Within r2SCAN, an O atom (bonded to 3 In; to 4 In without the defect; 2.58 Å from the defect) at an O vacancy holding one H (charge -1; as H on metal; the missing O was bonded to 3 In and 1 Ga; nearest metals Zn at 1.4 Å, In at 1.8 Å, In at 2.3 Å, Ga at 3.0 Å and Ga at 3.5 Å) in amorphous InGaZnO4 of low density (5.53 g/cm³) (remark: such values missed their lab check; a learned potential made the glass; metals trap two of the electrons, and in HSE06 such forms are almost never as stable as charge +1; includes a lasting rearrangement of the glass) is found to have a ¹⁷O NMR quadrupolar coupling parameter C_Q of 5.07 MHz and a quadrupolar asymmetry of 0.86. The reaction O-SiMe3* + Sn(NMe2)4 → O-Sn(NMe2)3* + SiMe3(NMe2) (inhibitor's displacement; following O-H* + SiMe3(NMe2) → O-SiMe3* + HNMe2; the grafted Si is bonded to one O of the surface) on low-cristobalite SiO2(101) with 4.9 single silanol groups per square nanometre (1.63 nm² surface cell) was studied in ωB97M-V//r2SCAN+rVV10 (remark: not checked against measurements), where its adsorption energy prior to reaction, negative for binding equals -1.26 eV, its reaction energy from separated reactants to separated products equals -0.31 eV, its reaction energy for the lowest-energy site found, between separated reactants and separated products equals -0.40 eV and its energy of reaction from isolated reactants to adsorbed products, before any product desorbs equals -0.17 eV.